Calculated properties

r2SCAN run on Sc4GaTe2Se in P2/m finished: calculated band gap = 0.00 eV
r2SCAN run on MoZn5 in Cmmm finished: nearest neighbours (Zn–Zn) = 2.60 Å, nearest neighbours (Mo–Zn) = 2.71 Å